Calculated properties

Crystal	Symmetry	Method	Remark	ω_max(Γ) [cm-1]
Ni3Zn3Ga2	Pmmm	MACE-MPA-0 (machine-learned potential)	without LO-TO splitting	225
AlMo₃	Fm3̄m	vdW-DF3-opt2	without LO-TO splitting	326